Calculated properties

## Sr<sub>2</sub>CaSnTeSe<sub>3</sub> (Pm, monoclinic)
r²SCAN results
E<sub>f</sub>: -1.75 eV/atom

## BaSr2S3 (P-3m1)
PBEsol+D3(BJ) results
remark: doubtful: it includes the strain energy of another functional's geometry
E<sub>f</sub>: -2.32 eV/atom